Computed values

1. the reaction CNH* → NH* + C* on Al-terminated γ-TiAl(110): rev-vdW-DF2 stretched C-N bond length in the TS geometry (bond breaking) 1.94 Å, imaginary frequency of the transition state (magnitude, rigid slab) 443 1/cm, net adsorbate charge at the transition state from Bader analysis -2.91 e, zero-point energy contribution to the forward activation barrier -0.06 eV
2. CH₃C(CH₂)(CH₃)N* dissociation to CH₃C(CH₂)CH₃* and N* on Mo/Si-terminated t-MoSi₂(110): rev-vdW-DF2 stretched C-N bond length in the TS geometry (bond breaking) 2.06 Å, imaginary frequency of the transition state (magnitude, rigid slab) 315 1/cm, net adsorbate charge at the transition state from Bader analysis -1.87 e, zero-point energy contribution to the forward activation barrier -0.05 eV